Q: What does derived from the Boltzmann equation for a metal (on r²SCAN's electron-phonon coupling, with PBEsol's spin-orbit correction) give for cubic Al4Ir3Os (space group Im-3m, No. 229) (spin-orbit: if heavy)?
A: The charge-carrier thermal conductivity κe (300 K) is 312 W/m-K.

Q: What does derived from the Boltzmann equation for a metal (on r²SCAN's electron-phonon coupling, with PBEsol's spin-orbit correction) give for cubic Al2IrOs (space group Fm-3m, No. 225) (spin-orbit: if heavy)?
A: The charge-carrier thermal conductivity κe (300 K) is 97.00 W/m-K.